Within r2SCAN, trigonal VWC in P3m1 is found to have a shear modulus of elasticity of 169 GPa and a modulus of elasticity of 424 GPa.
clinopyroxene zinc metasilicate was studied in DD-r2SCANH with spin-orbit coupling, where its excess of the smallest direct bandgap over the fundamental bandgap at the DD-r2SCANH level equals 0.15 eV.
cubic TiNb in Pm3̄m was studied in r2SCAN, where its formation energy from the elements equals 0.09 eV atom⁻¹.
monoclinic LaPS in P2₁/m was studied in PBE, where its calculated density equals 4.80 g/cm^3, its signed distance to the hull of all other phases (positive above) equals -62 meV atom⁻¹ and its E_coh equals 5.26 eV atom⁻¹.
Within r2SCAN, rhombohedral Ta₂Be₁₇ in R3̄m is found to have an atomic volume of 8.8 Å³/atom.
Within r2SCAN, cubic HfFe₄Sn in F4̄3m is found to have a site magnetic moment (max.) of 2.71 Bohr magnetons, a saturation magnetic polarisation Js of 1.25 T, an absolute spin polarisation at the Fermi level of 15 % and a ferromagnetic stabilization energy relative to the lowest competing magnetic order of 51 meV per magnetic atom.
Within PET-MAD, harmonic (on a structure that the potential relaxed and DFT didn't), triclinic CaSb₃F₁₁ in P1 is found to have a MLIP-predicted lowest ω_opt(Γ) (< 0 if imaginary) of 39 1/cm, a MLIP highest zone-center phonon frequency without the non-analytical correction of 596 1/cm, a phonon ω_min over cell-doubling q (ML potential, < 0 if imaginary) of -13 1/cm and a highest phonon wavenumber calculated with a machine-learning force field of 612 1/cm.
Within r2SCAN+D4 with independent particles and HSE06's gap, Y7Te8I5 in Cm (gap: HSE06, wavelength: 589, thickness: 500) is found to have an IPA optical dielectric constant of 6.38.
Within HSE06, monoclinic NaMgBO₃ in C2/c is found to have a computed minimum direct band gap of 5.54 eV, a calculated density of 2.94 g/cm^3 and a signed distance to the hull of all other phases (positive above) of 3 meV atom⁻¹.
Within PBE, monoclinic Rb₂AlCrO₄ in C2 is found to have a formation energy from the elements of -2.00 eV atom⁻¹.
cubic potassium magnesium chloride was studied in G0W0@r2SCAN, before the exciton, where its computed G₀W₀ quasiparticle gap (excitonic effects neglected) equals 7.94 eV.
tetragonal lanthanum oxytelluride (La₂O₂Te) in I4/mmm was studied in PBE, where its magnetization M equals 0.00 μB per atom.